Formula  Symmetry  Case  Method  Remark  Result
LaCoRhPt<sub>3</sub>  Imma  -  r²SCAN  not the ground state  density of states within about 0.4 eV of the Fermi energy 0.760 states/eV per atom; spin polarization ratio near the Fermi energy -19.31 %; Voigt–Reuss–Hill shear modulus 49.61 GPa; modulus of elasticity (Hill average) 135.4 GPa; largest local spin magnetic moment μ<sub>spin</sub> 2.189 μ_B; E<sub>mix</sub> (ref. LaRh<sub>2</sub>Pt<sub>3</sub> and LaCo<sub>2</sub>Pt<sub>3</sub>, both Cmmm) 20.85 meV/atom
FeNi4Zn3  P4/mmm  Pt substituting for Ni (next to 4 Ni and 8 Zn), 25% Pt  HSE06  -  density of states within about 0.4 eV of the Fermi energy 0.235 states/eV per atom; spin polarization ratio near the Fermi energy -9.34 %; cell spin magnetic moment 4.4 μ_B; largest local spin magnetic moment μ<sub>spin</sub> 3.458 μ_B
TaTe<sub>5</sub>  Cmcm  -  r2SCAN+D3(BJ)  -  density of states within about 0.4 eV of the Fermi energy 0.424 states/eV per atom
Hf<sub>2</sub>Fe<sub>2</sub>IrRhAlIn  I2<sub>1</sub>2<sub>1</sub>2<sub>1</sub>  -  N12  -  density of states within about 0.4 eV of the Fermi energy 0.322 states/eV per atom; E<sub>mix</sub> (ref. Hf<sub>2</sub>Fe<sub>2</sub>IrRhAl<sub>2</sub> and Hf<sub>2</sub>Fe<sub>2</sub>IrRhIn<sub>2</sub>, both P-4m2) 7.017 meV/atom
Rh<sub>2</sub>Cu<sub>5</sub>  C2/c  -  PBEsol  -  density of states within about 0.4 eV of the Fermi energy 0.973 states/eV per atom; Voigt–Reuss–Hill shear modulus 58.23 GPa; modulus of elasticity (Hill average) 159.0 GPa; VRH Poisson's ratio 0.365; polycrystalline longitudinal elastic wave velocity v<sub>l</sub> 5.168 km/s; S-wave velocity of the polycrystalline material 2.382 km/s
CuPd<sub>6</sub>AuSn<sub>4</sub>  P-3m1  Ag atom occupying an Au lattice site (AgAu), 1-in-4 replacement  HSE06  -  density of states within about 0.4 eV of the Fermi energy 0.269 states/eV per atom
Y5P4Sb  R-3m  Si substituting for P (site 1 of 2), 1 in 12  BEEF-vdW  -  density of states within about 0.4 eV of the Fermi energy 0.219 states/eV per atom
IrCo6  P-6m2  -  r²SCAN  -  density of states within about 0.4 eV of the Fermi energy 0.888 states/eV per atom; spin polarization ratio near the Fermi energy -53.59 %; largest local spin magnetic moment μ<sub>spin</sub> 1.986 μ_B
WAlO<sub>4</sub>  Cmmm  Au atom occupying a W lattice site (AuW), 1-in-4 replacement  PBEsol  -  density of states within about 0.4 eV of the Fermi energy 0.241 states/eV per atom
Pt4In7Fe  Amm2  middle pair  PBEsol  -  density of states within about 0.4 eV of the Fermi energy 0.535 states/eV per atom; spin polarization ratio near the Fermi energy -35.08 %; cell spin magnetic moment 5.909 μ_B; largest local spin magnetic moment μ<sub>spin</sub> 3.127 μ_B
Hf<sub>3</sub>Si<sub>2</sub>  P4/mbm  Nb atom occupying a Hf lattice site (NbHf) (6-fold site), doped with 8.33% niobium  PBEsol  -  density of states within about 0.4 eV of the Fermi energy 0.612 states/eV per atom
La<sub>2</sub>Zn<sub>3</sub>AlGe<sub>4</sub>  C222  Ni atom occupying a Ge lattice site (NiGe) (site 1 of 3), 1-in-12 replacement  SOGGA  -  density of states within about 0.4 eV of the Fermi energy 0.378 states/eV per atom